Calculations on β-trilithium tantalate (space group No. 15) with r2SCAN yield a net spin moment of 0.00 μB/atom.
With r2SCAN+rVV10, we obtain for RbLi2ErBr4Cl2 (space group C2) (remark: 4f moments left out) a net spin moment of 0.00 μB/atom.
With r2SCAN, we obtain for SrCa3ZnSi7 (space group P-6m2) a net spin moment of 0.00 μB/atom.
With PBEsol, we obtain for Mo2W2TlNa2O12 (space group No. 134) a net spin moment of 0.00 μB/atom.